Within AM05, RhCo₂Al₄ (R3̄m) is found to have a formation enthalpy of -0.6 eV per atom.
TaVPt6 (Cmmm) (+2.4% biaxial strain in the (001) plane) was studied in DFT (LDA), where its volume equals 15 Å³/atom.
BaSiP₂O₈ (C2/m) (at 6 gigapascals) was studied in BEEF-vdW, where its volume equals 12 Å³/atom.
Within PET-MAD-S 1.6 (machine-learned potential), BeCu₂SiS₄ (I4̄2m) (biaxially strained by +2% in the (100) plane) is found to have an E(ε) − E(0) of 4.685 meV/atom and an avg. in-plane stress (+ = tension) of 2.249 GPa.